{"compound": "CaSrBN2Cl", "space_group": "P2_1/m, #11", "method": "DFT (r2SCAN)", "bulk modulus [GPa]": 55}
{"compound": "BaCuScS3", "space_group": "Cmcm", "method": "DFT (r2SCAN)", "formation energy per atom [eV per atom]": -1.90}
{"compound": "VSbO5", "space_group": "P2_1/c, #14", "method": "r2SCAN+rVV10", "modulus of rigidity (G) [GPa]": 80, "Young modulus [GPa]": 203}
{"compound": "LiPaO3", "space_group": "C2221", "method": "r2SCAN+rVV10", "ρ [g/cm^3]": 8.33, "E_compound − E_competing phases [meV/atom]": 95, "cohesion energy [eV per atom]": 6.76}